Calculated properties

crystal & symmetry & theory & remark & γ$_{surf}$ [J m⁻²] \\
\hline
SF$_8$ (01$\bar{1}$2) & R$\bar{3}$, no. 148 & r²SCAN+rVV10 & perhaps lowered by a distortion & 0.07 \\
MoW$_3$Te$_{12}$O$_{48}$ (201) & P$\bar{1}$, no. 2 & DFT (r2SCAN) & may be polar & 1.19 \\